Calculated properties

Crystal; Symmetry; Method; Remark; Mixing energy relative to ScIr and ScRu in the Pm-3m structure [meV atom⁻¹]
tetragonal Sc2RuIr; P4/mmm; hybrid DFT (HSE06); doubtful: it includes the strain energy of another functional's geometry; -46.09